Simulation summary

r²SCAN predicts that Au5Sn (R32) has a theoretical energy band gap of 0.0 eV. When it is measured, the band gap is 0 eV (a metal, no gap).
HSE06 predicts that Sr2NiTiO5 (P4/mmm) has a theoretical energy band gap of 3.4 eV.